Calculated properties

niobium zirconium nitride (Nb2Zr2N3) (I4/mmm, no. 139), +3.6% uniaxial strain along [110]; PBE; volume per atom 13 A^3/atom
In2O3 (indium oxide) (P-4m2, no. 115); PBEsol; density of states N(E) averaged over approximately E_F ± 0.2 eV 0.251 states/eV per atom